First-principles data

Crystal; Case; Functional; Remark; Oxygen-17 quadrupolar coupling C_Q [MHz]
amorphous InGaZnO4; "O atom (bonded to 2 In and 2 Ga; 3.45 Å from the defect) at an O vacancy (charge +2; the missing O was bonded to 3 In and 1 Zn; nearest metals In at 2.2 Å, In at 2.4 Å, Zn at 2.5 Å, In at 2.5 Å and Zn at 3.1 Å)"; HSE06 on r2SCAN geometries; "such values missed their lab check; a learned potential made the glass"; -2.10